We ran SCAN on SnGe2WO8 (Cmm2) and found that its density of states within about 0.4 eV of the Fermi energy is 0.188 states/eV per atom.

When ordered Hf0.25Zr0.375Ti0.375Si (Pmm2) is calculated with DFT-PBEsol, the density of states within about 0.4 eV of the Fermi energy is 0.522 states/eV per atom.

When hexagonal Laves phase YOs2 (biaxial ε_∥ = -3%, (0001) plane) is calculated with DFT-r2SCAN, the density of states within about 0.4 eV of the Fermi energy is 0.701 states/eV per atom and the average in-plane stress (tensile positive) is -13.37 GPa.

When NbMoSn2S8 (Pmm2) is calculated with PBE+D3(BJ), the density of states within about 0.4 eV of the Fermi energy is 0.418 states/eV per atom.

When As2AlB3N6 (P3m1) (at 8 GPa) is calculated with DFT (LDA), the density of states within about 0.4 eV of the Fermi energy is 0.179 states/eV per atom.

We ran r2SCAN+D3(BJ) on TaNbW2Se8 (P-6m2) and found that its density of states within about 0.4 eV of the Fermi energy is 0.353 states/eV per atom.

When CrTi6C4Al (P-6m2) is calculated with DFT-PBEsol, the density of states within about 0.4 eV of the Fermi energy is 0.450 states/eV per atom, the spin polarisation near the Fermi level is 5.41 % and the max. atomic spin moment m_s is 2.482 μ_B.

We ran DFT-PBE on MnFe2Si (manganese iron silicide) (R-3m) (remark: doubtful) and found that its density of states within about 0.4 eV of the Fermi energy is 0.737 states/eV per atom and its max. atomic spin moment m_s is 2.552 μ_B.